Simulation summary

r2SCAN+rVV10 predicts that the band of the bend of IrH bonded to 9 Ir and Si (one mode per cell) at the reacting site after the step SiH2Cl* → SiH2* + Cl* (earlier: SiH2Cl2 dissociates at its bond to Cl) on clean (111) surface of iridium (1.0 nm² per periodic cell) (remark: not checked against measurements; one H had left the Si atom beforehand, which the equation doesn't show; the product may have lower forms) has an infrared intensity (per cell, field normal to the surface) of 0.0 km/mol.